Calculated properties

r2SCAN predicts that an O atom (bonded to 3 In; 2.90 Å from the defect) at interstitial H (charge +1; as a hydroxyl; nearest metals In at 2.4 Å, In at 2.6 Å, Ga at 2.9 Å, In at 3.0 Å and Ga at 3.1 Å) in amorphous-phase InGaZnO₄ (remark: such values missed their lab check; a learned potential made the glass) has a nuclear quadrupole coupling constant C_Q of ¹⁷O of 5.08 MHz and an electric field gradient asymmetry parameter of 0.71.